Calculations on Ra8Y4CuW3O24 [I4/mmm] with r²SCAN+U+rVV10 yield an atomic volume of 15.3 A^3/atom. With r2SCAN, we obtain for Sc₃TiO₆ [No. 146] an atomic volume of 11.4 A^3/atom.